{"formula": "Cs3RhF6", "sg": "R-3", "case": "neutral Rh interstitial, 30-atom cell", "xc": "DD-r2SCANH", "calculated max. energy gap near EF [eV]": 3.500, "calculated highest occupied to lowest unoccupied eigenvalue gap [eV]": 3.500, "cell spin magnetic moment [Bohr magnetons]": 1, "largest single-site spin moment (m_max) [Bohr magnetons]": 1.011}
{"formula": "hexagonal PdNi₅", "sg": "P-62m", "case": "(10-10) surface plane, t_film = 11.3 Å", "xc": "DFT (LDA)", "electronic density of states near the Fermi level (within about 0.2 eV) [states/eV per atom]": 1.875, "spin polarisation in the vicinity of the Fermi level [%]": -85.44, "largest single-site spin moment (m_max) [Bohr magnetons]": 0.753}